Calculated properties

1. IrCl(CO) adsorbed on Al/Ir-terminated IrAl(110): rev-vdW-DF2 (remark: this method missed its lab check) ΔE_form, energy zero set by solid Ir and CH4, H2O, HCl and H2 gases 0.71 eV
2. As on Ga's site near the interface of Al2O3 on As-terminated In0.5Ga0.5As(001), 8.4 Å into the In0.5Ga0.5As from interface 2, the lower As-terminated (001) face of In0.5Ga0.5As against Al2O3, at a site bonded to 4 As, Fermi level at the VBM of In0.5Ga0.5As, against grey As and α-Ga: r²SCAN (remark: one site in one model; not checked against measurements) E_f (q = +2) 1.99 eV, E_f (q = +1) 1.92 eV, E_f (q = 0) 2.14 eV
3. RhCl2 adsorbed on Rh(111) precovered with 15.9 Si per nm², 1.01 nm² cell: rev-vdW-DF2 (remark: this method missed its lab check on clean surfaces; a bond is so stretched that an adsorbate may be little more than its pieces) formation energy with Rh(s), HCl(g) and H2(g) as reference states -1.91 eV, ΔE_ads relative to the clean surface (positive = weaker adsorption) -0.64 eV
4. CH2CH2OH adsorbed on Ni(111): r2SCAN+rVV10//rev-vdW-DF2 (remark: the same calculation in rev-vdW-DF2 missed its lab check) formation energy E_f with respect to gaseous CH4, H2O and H2 1.71 eV